{"compound": "(100) tetragonal Li2CaSiS4 surface", "space_group": "I-42m", "method": "r²SCAN", "ionization energy [eV]": 6.74}
{"compound": "(10-2) monoclinic Y2OS2 surface", "space_group": "P21/c", "method": "r²SCAN", "ionization energy [eV]": 5.87}
{"compound": "trigonal Li3ScBi2 intermetallic", "space_group": "P-3m1", "system": "(0001) slab", "method": "r²SCAN", "ionization energy [eV]": 3.08}
{"compound": "(010) orthorhombic SrTeO4 surface", "space_group": "Pbcn", "method": "r²SCAN", "ionization energy [eV]": 5.68}
{"compound": "Ga2SnTe", "space_group": "I-42d", "system": "(110) surface", "method": "r²SCAN+rVV10", "ionization energy [eV]": 4.64}
{"compound": "(102) tetragonal Cd4O3S surface", "space_group": "I-42m", "method": "r²SCAN", "ionization energy [eV]": 5.94}
{"compound": "orthorhombic PbAl2O4 (lead aluminum oxide)", "space_group": "Ama2", "system": "(100) slab", "method": "r²SCAN", "ionization energy [eV]": 6.42}
{"compound": "(001) tetragonal AgGa2AsSe2 surface", "space_group": "I-4m2", "method": "r²SCAN", "ionization energy [eV]": 4.97}
{"compound": "monoclinic SmBi3S6 (samarium bismuth sulfide)", "space_group": "P21/m", "system": "(10-1) slab", "method": "r²SCAN+rVV10", "remark": "4f levels left out", "ionization energy [eV]": 4.63}
{"compound": "Lu4Zr3O12", "space_group": "P-1", "system": "(111) surface", "method": "r²SCAN", "ionization energy [eV]": 6.34}
{"compound": "monoclinic Zn3Mo2O9 (zinc molybdenum oxide)", "space_group": "P21/m", "system": "(101) slab", "method": "r²SCAN", "ionization energy [eV]": 6.92}
{"compound": "rhombohedral Ho3VO6 (holmium vanadium oxide)", "space_group": "R-3", "system": "(21-31) slab", "method": "r²SCAN", "remark": "4f levels left out", "ionization energy [eV]": 3.28}